{"compound": "Ti6O", "space_group": "P-31m", "system": "-2% [11-20] uniaxial strain", "method": "HISS", "density of states within about 0.2 eV of the Fermi energy [states/eV per atom]": 0.444, "strain energy [meV per atom]": 4.031, "uniaxial stress (tension positive) [GPa]": -4.332}
{"compound": "ScZrSnN", "space_group": "P-6m2", "method": "HISS", "density of states within about 0.2 eV of the Fermi energy [states/eV per atom]": 0.289}
{"compound": "Y2Ir2Cu", "space_group": "Immm", "method": "LDA", "density of states within about 0.2 eV of the Fermi energy [states/eV per atom]": 0.593}
{"compound": "NiAs-type PtSn", "system": "under biaxial strain of +0.75% in the (0001) plane", "method": "r²SCAN", "density of states within about 0.2 eV of the Fermi energy [states/eV per atom]": 0.351, "avg. Fermi velocity v_F [10⁵ m/s]": 10.31, "strain energy [meV per atom]": 1.993, "direction-averaged in-plane stress σ_ip (positive for tension) [GPa]": 1.952}
{"compound": "TaAs2", "space_group": "P6222", "system": "at 10 GPa", "method": "MS-PBEl", "density of states within about 0.2 eV of the Fermi energy [states/eV per atom]": 0.489}
{"compound": "W3Cu2", "space_group": "I4/mmm", "method": "rVV10", "density of states within about 0.2 eV of the Fermi energy [states/eV per atom]": 0.760}
{"compound": "BaCuAs2", "space_group": "Cmcm", "system": "-1.5% biaxial strain in the (001) plane, other dimensions held", "method": "HSE06", "density of states within about 0.2 eV of the Fermi energy [states/eV per atom]": 0.224}
{"compound": "LaCuAs", "space_group": "P6_3/mmc", "system": "lattice parameters set to LaAgAs values", "method": "r²SCAN+D3(BJ)", "density of states within about 0.2 eV of the Fermi energy [states/eV per atom]": 0.894}
{"compound": "WCo3Al2", "space_group": "P4/mmm", "method": "HSE06", "density of states within about 0.2 eV of the Fermi energy [states/eV per atom]": 0.159, "G_VRH [GPa]": 172.1, "Hill-averaged Young's modulus [GPa]": 418.0, "c11 [GPa]": 499.9, "c12 [GPa]": 109.1, "c13 [GPa]": 139.4}
{"compound": "RhAgCu4", "space_group": "F-43m", "method": "HSE06", "density of states within about 0.2 eV of the Fermi energy [states/eV per atom]": 0.279, "G_VRH [GPa]": 53.75, "Hill-averaged Young's modulus [GPa]": 142.8, "c11 [GPa]": 193.5, "c12 [GPa]": 110.9, "c44 [GPa]": 64.08}
{"compound": "YRu2Ge2", "space_group": "I4/mmm", "system": "on the lattice of CaRu2Ge2", "method": "LAK", "density of states within about 0.2 eV of the Fermi energy [states/eV per atom]": 0.472}
{"compound": "Ti6Al2As", "space_group": "P-62m", "system": "lattice parameters set to Ti6Ga2As values", "method": "rSCAN", "density of states within about 0.2 eV of the Fermi energy [states/eV per atom]": 0.808}
{"compound": "Ga3In2S2", "space_group": "R-3m", "method": "r²SCAN", "density of states within about 0.2 eV of the Fermi energy [states/eV per atom]": 0.302}
{"compound": "Ti3Te", "space_group": "P63/mmc", "method": "r²SCAN", "density of states within about 0.2 eV of the Fermi energy [states/eV per atom]": 1.202, "relative total energy (Pm-3n phase taken as zero) [meV per atom]": 83.39}
{"compound": "CrFeCoPb", "space_group": "F-43m", "method": "r²SCAN", "density of states within about 0.2 eV of the Fermi energy [states/eV per atom]": 1.273, "avg. Fermi velocity v_F [10⁵ m/s]": 1.748, "spin polarization P close to the Fermi level [%]": -37.49, "highest spin magnetic moment among all atomic sites [Bohr magnetons]": 2.255}
{"compound": "MnFe2Al3", "space_group": "P4/mmm", "system": "at 12 GPa", "method": "PBEsol", "density of states within about 0.2 eV of the Fermi energy [states/eV per atom]": 0.930, "spin polarization P close to the Fermi level [%]": -64.46, "highest spin magnetic moment among all atomic sites [Bohr magnetons]": 2.007}